We ran MACE-MPA-0 (machine-learned potential) on Fe3 Ge2 Pb1 (space group P-6m2, No. 187) and found that its bulk modulus is 94 GPa. When NaInSnF6 (space group P312) is calculated with PET-MAD-S 1.6 (machine-learned potential), the bulk modulus is 25 GPa.